DFT results

Formula  Symmetry  Method  Result
AuFe$_2$TlI$_8$  C2/m  r2SCAN+U+rVV10  Tl 6s electron count per atom (filled states) 2.0; centroid of the occupied Tl 6s PDOS (E$_{VBM}$ = 0) -4.61 eV; Tl 6p electron count per atom (filled states) 0.9; Fe 3d electron count per atom (filled states) 6.1; centroid of the occupied Fe 3d PDOS (E$_{VBM}$ = 0) -5.84 eV; Au 5d electron count per atom (filled states) 9.7
Mn$_2$Ag$_5$F$_{12}$  C2/m  HSE06 hybrid DFT  calculated bandgap energy 1.75 eV
Ni$_3$LiSi  Cmcm  r2SCAN meta-GGA  maximum ρλ over the transport axes 12.6 ×10⁻¹⁶ Ω m²
TlPrSe2O6  C2/c  r2SCAN meta-GGA  E$_f$ -1.66 eV/atom
Mg$_2$CaBa$_2$  P2$_1$/m  r2SCAN meta-GGA  magnetic polarization J 0.011 T; P(E$_F$) 23 %
Zn$_2$Ag$_5$Ca$_4$  P2/m  r2SCAN meta-GGA  optical absorption per unit volume of a small spherical particle in water between 400 and 700 nm 29 μm²/μm³; optical absorption per unit volume of a small spherical particle in water between 700 and 1350 nm 6.0 μm²/μm³
La$_2$CaSbN  P4/mmm  r2SCAN+rVV10  CIELAB lightness L* 46; CIELAB a* 14; b* value -22; chroma in the CIE L*a*b* colour space 26
GaZnCo$_2$  P4/mmm  r2SCAN meta-GGA  optical absorption per unit volume of a small spherical particle in water between 400 and 700 nm 17 μm²/μm³; optical absorption per unit volume of a small spherical particle in water between 700 and 1350 nm 5.2 μm²/μm³